Simulation summary

Calculations on VInF6 in P-31c with r2SCAN+U shifted to the HSE06 gap yield a refractive index extrapolated to infinite wavelength of 1.52, an optical permittivity ε_opt of 2.30, a real part of the complex refractive index at 589 nm of 1.53, a birefringence in the long-wavelength limit of 0.008, a birefringence at a wavelength of 589 nm of 0.008 and an Abbe number V_d of 65.
Calculations on C13H10O3 in P-1 with r2SCAN+rVV10 shifted to the HSE06 gap yield a refractive index extrapolated to infinite wavelength of 1.86, an optical permittivity ε_opt of 3.47, a real part of the complex refractive index at 589 nm of 1.95, a birefringence in the long-wavelength limit of 0.583, a birefringence at a wavelength of 589 nm of 0.714 and an Abbe number V_d of 12.
With r2SCAN shifted to the HSE06 gap, we obtain for Be2La2SiO7 in P-421m a refractive index extrapolated to infinite wavelength of 1.83, an optical permittivity ε_opt of 3.34, a real part of the complex refractive index at 589 nm of 1.85, a birefringence in the long-wavelength limit of 0.028, a birefringence at a wavelength of 589 nm of 0.030 and an Abbe number V_d of 58.
With r2SCAN shifted to the HSE06 gap, we obtain for Sr3Al3TaSi2O14 in P321 a refractive index extrapolated to infinite wavelength of 1.72, an optical permittivity ε_opt of 2.96, a real part of the complex refractive index at 589 nm of 1.74, a birefringence in the long-wavelength limit of 0.018, a birefringence at a wavelength of 589 nm of 0.019 and an Abbe number V_d of 56.
Calculations on NiZnBaF7 in P21/c with r2SCAN+U shifted to the HSE06 gap yield a refractive index extrapolated to infinite wavelength of 1.65, an optical permittivity ε_opt of 2.72, a real part of the complex refractive index at 589 nm of 1.70, a birefringence in the long-wavelength limit of 0.113, a birefringence at a wavelength of 589 nm of 0.156 and an Abbe number V_d of 13.
Calculations on PuNaCsO3 in P21/m with r2SCAN shifted to the HSE06 gap yield a refractive index extrapolated to infinite wavelength of 1.85, an optical permittivity ε_opt of 3.43, a real part of the complex refractive index at 589 nm of 1.92, a birefringence in the long-wavelength limit of 0.184, a birefringence at a wavelength of 589 nm of 0.249 and an Abbe number V_d of 11.
With r2SCAN shifted to the HSE06 gap, we obtain for PdZnSr3O6 in R-3c a refractive index extrapolated to infinite wavelength of 2.11, an optical permittivity ε_opt of 4.44, a real part of the complex refractive index at 589 nm of 2.18, a birefringence in the long-wavelength limit of 0.100, a birefringence at a wavelength of 589 nm of 0.114 and an Abbe number V_d of 21.
Calculations on K6H4S in Cmcm with r2SCAN+rVV10 shifted to the HSE06 gap yield a refractive index extrapolated to infinite wavelength of 1.67, an optical permittivity ε_opt of 2.78, a real part of the complex refractive index at 589 nm of 1.72, a birefringence in the long-wavelength limit of 0.029, a birefringence at a wavelength of 589 nm of 0.040 and an Abbe number V_d of 16.
Calculations on HgPdF4 in P21/c with r2SCAN shifted to the HSE06 gap yield a refractive index extrapolated to infinite wavelength of 1.85, an optical permittivity ε_opt of 3.42, a real part of the complex refractive index at 589 nm of 1.92, a birefringence in the long-wavelength limit of 0.074, a birefringence at a wavelength of 589 nm of 0.097 and a direct-transition absorption onset at α = 1 × 10⁴ cm⁻¹ of 3.09 eV.
Calculations on Cs6CdCl8 in Fm-3m with r2SCAN+rVV10 shifted to the HSE06 gap yield a refractive index extrapolated to infinite wavelength of 1.57, an optical permittivity ε_opt of 2.47, a real part of the complex refractive index at 589 nm of 1.59, an Abbe number V_d of 44, a direct-transition absorption onset at α = 1 × 10⁴ cm⁻¹ of 5.39 eV and a calculated blueshift of the absorption onset from the bandgap of 0.18 eV.
Calculations on Na2Ge2S5 in Cmcm with r2SCAN shifted to the HSE06 gap yield a refractive index extrapolated to infinite wavelength of 2.13, an optical permittivity ε_opt of 4.52, a real part of the complex refractive index at 589 nm of 2.21, a birefringence in the long-wavelength limit of 0.049, a birefringence at a wavelength of 589 nm of 0.061 and an Abbe number V_d of 17.
Calculations on GdBaSi4N7 in P63mc with r2SCAN shifted to the HSE06 gap yield a refractive index extrapolated to infinite wavelength of 2.17, an optical permittivity ε_opt of 4.70, a real part of the complex refractive index at 589 nm of 2.22, a birefringence in the long-wavelength limit of 0.007, a birefringence at a wavelength of 589 nm of 0.009 and an Abbe number V_d of 33.
With r2SCAN+rVV10 shifted to the HSE06 gap, we obtain for caesium hydroxide in P21/m a refractive index extrapolated to infinite wavelength of 1.64, an optical permittivity ε_opt of 2.68, a real part of the complex refractive index at 589 nm of 1.66, a birefringence in the long-wavelength limit of 0.003, a birefringence at a wavelength of 589 nm of 0.005 and an Abbe number V_d of 48.
Calculations on C24H24CuN6O8S2 in P-1 with r2SCAN+rVV10 shifted to the HSE06 gap yield a refractive index extrapolated to infinite wavelength of 1.94, an optical permittivity ε_opt of 3.78, a real part of the complex refractive index at 589 nm of 2.11, a birefringence in the long-wavelength limit of 0.698, a birefringence at a wavelength of 589 nm of 1.004 and a direct-transition absorption onset at α = 1 × 10⁴ cm⁻¹ of 2.56 eV.
Calculations on K2CN2 in C2/m with r2SCAN shifted to the HSE06 gap yield a refractive index extrapolated to infinite wavelength of 1.70, an optical permittivity ε_opt of 2.88, a real part of the complex refractive index at 589 nm of 1.73, a birefringence in the long-wavelength limit of 0.432, a birefringence at a wavelength of 589 nm of 0.474 and an Abbe number V_d of 31.
When AgNO3 (Pbca) is measured, the refractive index is 1.729 (at 589 nm). Calculations on AgNO3 in R3c with r2SCAN shifted to the HSE06 gap yield a refractive index extrapolated to infinite wavelength of 1.85, an optical permittivity ε_opt of 3.43, a real part of the complex refractive index at 589 nm of 1.91, a birefringence in the long-wavelength limit of 0.363, a birefringence at a wavelength of 589 nm of 0.407 and an Abbe number V_d of 20.